At the r²SCAN with a full core hole level, an O atom (neighbours Ga at 1.93 Å (which has 5 O), Zn at 1.98 Å (4 O), In at 2.25 Å (5 O), In at 2.37 Å (5 O); 2.55 Å from the defect) at an O vacancy (charge 0; the missing O was bonded to 1 In, 1 Ga and 1 Zn; nearest metals Ga at 1.4 Å, In at 1.8 Å, Zn at 2.0 Å, In at 3.6 Å and In at 3.8 Å) in amorphous 2:1:1 indium-gallium-zinc oxide (smeared by 1 eV, energy axis anchored to the peak position measured for ZnO) (remark: not checked against measurements; a learned potential made the glass) shows a peak absorption cross section at the oxygen K edge (1st peak out of 4) of 0.98 Mb, a maximum cross-section σ_max of O K-edge absorption peak 2 of 4 of 0.86 Mb, an O K-edge XANES intensity at the top of peak 3 of 4 (as a cross section) of 0.56 Mb and an oxygen K-edge X-ray absorption cross section at peak 4 of 4 of 0.50 Mb.
According to r²SCAN, oxygen vacancy near the a-HfO2/a-Al2O3 interface (interface 1, depth 0.9 Å into a-Al2O3, CN(Al) = 2, CN(Hf) = 1) (remark: one site in one model; shallow levels aren't counted; a lower structure may be missing) has a lowest-formation-energy charge state with the Fermi level at the valence band edge of amorphous HfO2 of 2 e and a stable defect charge for the Fermi level at the bottom of the conduction band of amorphous HfO2 of 0.00 e.
At the HSE06 ΔSCF on r²SCAN+rVV10 geometries level, a Br atom (bonded to In; accepting an H bond from O; one of 3 alike) of intact adsorbed InBr3 on α-cristobalite SiO2(101) surface with 4.9 single silanol groups per nm² (surface coverage 0.61 nm⁻²) (remark: not checked against measurements) shows a chemical shift ΔEb of the bromine 3d5/2 binding energy relative to bromine bonded to indium in InBr3 vapour of -0.93 eV.
At the G0W0@ωB97X-D3(BJ)//ωB97X-D3(BJ) level, gaseous W(CO)3(NH3) (name: amminetricarbonyltungsten) (remark: not checked against measurements) shows an IE of occupied level 1, numbered from the top with degenerate levels merged of 7.2 eV, an IE of occupied level 2, numbered from the top with degenerate levels merged of 7.4 eV, an IE of occupied level 3, numbered from the top with degenerate levels merged of 13.2 eV, an IE of occupied level 4, numbered from the top with degenerate levels merged of 13.6 eV, an IE of occupied level 5, numbered from the top with degenerate levels merged of 13.9 eV and an IE of occupied level 6, numbered from the top with degenerate levels merged of 14.3 eV.
According to HISS, interstitial H in amorphous Ga-Zn oxide (Ga:Zn = 1:2) (156-atom sample no. 3) (remark: a learned potential made the glass; the activation energy is too high, to judge by measurements) has a long-range Em from the lowest-energy site in the +1 charge state of 1.69 eV.
According to HSE, F on O's site next to P on Si's site in Si2N2O (Cmc21) (charge -1, spin 1/2, about C1 symmetry, nucleus: Si with 1 O at 1.63 Å and 3 N at 1.70 to 1.73 Å, 4.7 Å from the atom with the most spin) (remark: this charge is never the stable one; the isotropic part lacks core polarization) has an isotropic ²⁹Si hyperfine parameter A_iso of -45.7 MHz and a ²⁹Si anisotropic HFCC A_aniso (A∥ = A_iso + 2A_aniso) of -2.31 MHz.
According to HSE, Mg on Al's site next to Mg on Al's site in wurtzite AlN (P63mc) (in its lowest form at each charge) (remark: not checked against measurements) has a ΔE^f (q = 0, hydrostatic, ΔV/V0 = -1.5%) of 208 meV, a ΔE^f (q = 0, hydrostatic, ΔV/V0 = +1.5%) of -210 meV, a change in defect formation energy at -2% biaxial strain in the (001) plane for charge state 0 of 671 meV, a change in defect formation energy at +2% biaxial strain in the (001) plane for charge state 0 of -720 meV, a strain-induced shift in formation energy for the lowest-energy defect orientation, uniaxial stress along [100], -1% strain, q = 0 of 119 meV and a strain-induced shift in formation energy for the lowest-energy defect orientation, uniaxial stress along [100], +1% strain, q = 0 of -133 meV.
At the r²SCAN level, N on O's site in amorphous In-Ga-Zn oxide (In:Ga:Zn = 1:4:1) (at an O site originally bonded to Ga at 1.85 Å, Ga at 1.91 Å, Ga at 2.01 Å) (remark: a learned potential made the glass; not checked against measurements, and a related check on crystals missed; the RPA puts such levels lower in energy; one site in one model; includes a lasting rearrangement of the glass) shows a charge-state transition level (-/+) under the CBM of 0.53 eV.
According to r²SCAN ΔSCF on r²SCAN+rVV10 geometries, a surface Hf atom (bonded to 6 O, and to N of the adsorbate; 1.4 Å below the adsorbate-free surface's top heavy atom; one of 2 alike) beside intact adsorbed benzotriazole on bare monoclinic HfO2(-111) (coverage 0.76 per nm²) (remark: its lab check passed, but had no case like this; at best metastable, as a reacted form is lower; less sure for a transition metal in a compound) has a ΔBE(Hf 4f7/2) vs. the substrate peak of 0.12 eV, a Hf 4f7/2 CLS in the initial-state approximation, relative to the substrate peak of 0.08 eV and a Hf 4f7/2 core-level shift from the substrate line (final-state part only) of 0.04 eV.
According to DD-RSH-CAM, silicon on the magnesium site (Si_Mg) in MgZnSe2 (magnesium zinc selenide) (P-4m2) (ordered alloy) has a nearest-neighbour distance dNN of Si (neighbour: Se), charge +2 of 2.29 Å, an off-center distance of the Si dopant, charge state +2 of 0.01 Å, a nearest-neighbour distance dNN of Si (neighbour: Se), charge 0 of 2.39 Å and an off-center distance of the Si dopant, charge state 0 of 1.55 Å.
According to RPBE//rev-vdW-DF2, the reaction Ir(EtCp)(chd)* → Ir(cyclo[C(CHCH3)CHCHCHCH])(chd)* + H* on Ir(211) precovered with 5.5 H per nm² (1.82 nm² cell, chd: 1,3-cyclohexadiene) (remark: the clean surface's value is doubtful) has a ΔEa,app (covered − clean), with gas-phase reference states of 2.10 eV.
At the HSE06-D3(BJ)//r²SCAN+rVV10 with a CCSD(T) cluster correction level, the etch step (*Si)3CH + OH(g) → (*Si)3C• + H2O(g) (OH• taking H) on 4H-SiC(000-1), with one H on each top C atom (0.98 nm² cell) (remark: not checked against measurements; its electronic state is in doubt; on the hexagonally stacked one of this polytype's two terraces; the gas has taken charge in one state, which semilocal DFT tends to put too low) shows an adsorption energy before reaction (negative if bound) of -0.08 eV.